Computed values

Calculations on a nearest-neighbor Sc_Zr–Cl_O pair in monoclinic O2Zr (charge -1, spin 1/2, on the O site with 3 Zr at a mean 2.09 Å, about C1 symmetry, nucleus: Sc with 6 O at 2.03 to 2.61 Å and 1 Cl at 2.40 Å, part of the defect, 4.63 Å from the atom with the most spin) with DD-PBE0 on HSE06 geometries (remark: not checked against measurements) yield a quadrupole coupling eQVzz/h of ⁴⁵Sc of -16.7 MHz.